Computed values

RPBE+D4 predicts that Rh(111) under a methylated silica monolayer that faces it with 2 methyl groups and 2 hydroxyl groups per Si8O12 cell (low-k dielectric model) (remark: not checked against measurements; an idealized interface; its dispersion energy is unsure) has a work of adhesion of 0.378 J/m². r2SCAN + spin-orbit coupling gives Ca3Pd (Pnma) (r2SCAN structure, axes c < a < b) a product ρλ of resistivity and mean free path (constant mean free path, along a) of 27.0 ×10⁻¹⁶ Ω m², a product ρλ of resistivity and mean free path (constant mean free path, along b) of 35.1 ×10⁻¹⁶ Ω m², a product ρλ of resistivity and mean free path (constant mean free path, along c) of 24.4 ×10⁻¹⁶ Ω m² and a product ρλ of resistivity and mean free path (constant mean free path, from the conductivity's mean over directions) of 28.2 ×10⁻¹⁶ Ω m².